Simulation summary

clean TiN(100), (2,4-dimethylpentadienyl)(ethylcyclopentadienyl)ruthenium adsorbed on a full inhibitor layer of trimethoxy(propyl)silane (bound by Si(nPr)(OMe)3 → SiC5H13O2* + CH3O*; 1.7 per nm²), 1.78 nm² supercell
functional: transition-state theory on r²SCAN+rVV10
remark: not checked against measurements; its electronic state is in doubt; with estimated vibrations
decadic logarithm of the molecular desorption rate constant in s⁻¹ at 150 °C: 12.5

non-crystalline Si3N4 with 4.3 surface NH2 and 4.3 surface NH per square nanometer, tricarbonyl(trimethylenemethane)ruthenium adsorbed on a full inhibitor layer of benzoic acid (bound by PhCOOH + NH2* → C7H5O2* + NH3; 4.3 per nm²), less one molecule per cell,, 1.16 nm² supercell
functional: transition-state theory on HSE06-D3(BJ)//r²SCAN+rVV10
remark: not checked against measurements; one patch of a glass that a learned potential made; the slab has a lower form; with estimated vibrations
decadic logarithm of the molecular desorption rate constant in s⁻¹ at 150 °C: 11.6
decadic logarithm of the molecular desorption rate constant in s⁻¹ at 250 °C: 12.8

bare Ru(0001), tetrakis(ethylmethylamido)hafnium adsorbed on a full inhibitor layer of butylphosphonic acid (bound by BuPO3H2 → PC4H10O3* + ½ H2; 5.7 per nm²), less one molecule per cell,, 1.57 nm² cell
functional: transition-state theory on optB88-vdW//r²SCAN+rVV10
remark: not checked against measurements; the reference layer relaxed to a lower form; with estimated vibrations
decadic logarithm of the molecular desorption rate constant in s⁻¹ at 150 °C: 10.5
decadic logarithm of the molecular desorption rate constant in s⁻¹ at 250 °C: 12.4

SiOCH, modeled as methylated amorphous SiO2 with 2.8 Si-CH3 and 1.4 OH per nm², bis(2,4-dimethylpentadienyl)ruthenium adsorbed on a full inhibitor layer of (dimethylamino)trimethylsilane (bound by SiMe3(NMe2) + H* → SiC3H9* + C2H7N; 0.7 per nm²), 1.45 nm² supercell
functional: transition-state theory on HSE06-D3(BJ)//r²SCAN+rVV10
remark: not checked against measurements; one patch of a glass that a learned potential made; the slab may have a lower form; with estimated vibrations
decadic logarithm of the molecular desorption rate constant in s⁻¹ at 150 °C: 11.3
decadic logarithm of the molecular desorption rate constant in s⁻¹ at 250 °C: 12.8

amorphous Al2O3 with 7.2 OH per nm², MoO2Cl2 adsorbed on a full inhibitor layer of hexanethiol (bound by HexSH + OH* → C6H13S* + H2O; 4.5 per nm²), 1.11 nm² cell
functional: transition-state theory on HSE06-D3(BJ)//r²SCAN+rVV10
remark: not checked against measurements; one patch of a glass that a learned potential made; the slab has a lower form; with estimated vibrations
decadic logarithm of the molecular desorption rate constant in s⁻¹ at 250 °C: 11.5
decadic logarithm of the molecular desorption rate constant in s⁻¹ at 400 °C: 12.8

hydroxylated m-ZrO2(-111) with 4.5 bridging OH/nm², tetrakis(dimethylamido)hafnium adsorbed on a full inhibitor layer of trimethoxy(propyl)silane (bound by Si(nPr)(OMe)3 + H* → SiC5H13O2* + CH4O; 2.3 per nm²), 1.33 nm² supercell
functional: transition-state theory on optB88-vdW//r²SCAN+rVV10
remark: not checked against measurements; with estimated vibrations
decadic logarithm of the molecular desorption rate constant in s⁻¹ at 150 °C: 10.8
decadic logarithm of the molecular desorption rate constant in s⁻¹ at 250 °C: 12.4

amorphous TiO2 with 4.1 OH per nm², carrying the product of O-H* + MoF6 → O-MoF5* + HF (with that O pulled off the surface in the product's settled form), H2 adsorbed, 1.46 nm² supercell
functional: transition-state theory on rev-vdW-DF2//r²SCAN+rVV10
remark: not checked against measurements; one patch of a glass that a learned potential made; the precursor's own reaction is doubtful; the reference surface relaxed to a lower form
decadic logarithm of the molecular desorption rate constant in s⁻¹ at 150 °C: 12.3
decadic logarithm of the molecular desorption rate constant in s⁻¹ at 250 °C: 12.2
decadic logarithm of the molecular desorption rate constant in s⁻¹ at 350 °C: 12.0
decadic logarithm of the molecular desorption rate constant in s⁻¹ at 450 °C: 11.9

amorphous WO3 with an OH density of 4.1 nm⁻², as a model of native W oxide, HfCl4 adsorbed on a full inhibitor layer of (dimethylamino)trimethylsilane (bound by SiMe3(NMe2) + H* → SiC3H9* + C2H7N; 2.7 per nm²), 1.46 nm² supercell
functional: transition-state theory on ωB97M-V//r²SCAN+rVV10
remark: not checked against measurements; one patch of a glass that a learned potential made; with estimated vibrations
decadic logarithm of the molecular desorption rate constant in s⁻¹ at 150 °C: 12.1
decadic logarithm of the molecular desorption rate constant in s⁻¹ at 250 °C: 13.0

clean Cu(111), tricarbonyl(trimethylenemethane)ruthenium adsorbed on a full inhibitor layer of acetylacetone (enol) (bound by Hacac → C5H7O2* + ½ H2; 2.7 per nm²), 1.48 nm² supercell
functional: transition-state theory on optB88-vdW//r²SCAN+rVV10
remark: not checked against measurements; it binds more strongly between the inhibitors; rates may be too high at low temperature; with estimated vibrations
decadic logarithm of the molecular desorption rate constant in s⁻¹ at 150 °C: 12.9

clean CoSi2(111) terminated by a Si-Co-Si trilayer, H2 adsorbed, 1.10 nm² supercell
functional: transition-state theory on rev-vdW-DF2//r²SCAN+rVV10
remark: not checked against measurements
decadic logarithm of the molecular desorption rate constant in s⁻¹ at 150 °C: 11.3
decadic logarithm of the molecular desorption rate constant in s⁻¹ at 250 °C: 11.2
decadic logarithm of the molecular desorption rate constant in s⁻¹ at 350 °C: 11.2
decadic logarithm of the molecular desorption rate constant in s⁻¹ at 450 °C: 11.1

amorphous MoO3 slab with a surface OH density of 4.1 per nm², modeling the native oxide on molybdenum, 3-hexyne adsorbed, 1.46 nm² supercell
functional: transition-state theory on rev-vdW-DF2//r²SCAN+rVV10
remark: not checked against measurements; one patch of a glass that a learned potential made
decadic logarithm of the molecular desorption rate constant in s⁻¹ at 150 °C: 12.1

amorphous Ta2O5 with 4.7 OH per nm², carrying the product of O-H* + MoO2Cl2 → O-MoO2Cl* + HCl, H2 adsorbed, 1.27 nm² cell
functional: transition-state theory on r²SCAN+rVV10
remark: not checked against measurements; one patch of a glass that a learned potential made; the precursor's own reaction is doubtful; the reference surface relaxed to a lower form; the slab has a lower form
decadic logarithm of the molecular desorption rate constant in s⁻¹ at 350 °C: 13.0
decadic logarithm of the molecular desorption rate constant in s⁻¹ at 450 °C: 13.0